Calculated properties

compound  symmetry  system  method  remark  migration barrier (in all three dimensions) [eV]  solution energy at the highest saddle (against bulk Os) [eV]  migration barrier as a true interstitial, never resting on a host atom's site [eV]
tungsten mononitride (WN)  Pm-3m  migration of the Os interstitial  optB86b-vdW on r2SCAN geometries  not checked against measurements; a lower, disordered structure isn't counted; a lower resting form isn't counted; a lower path may be missing  5.05  7.24  7.37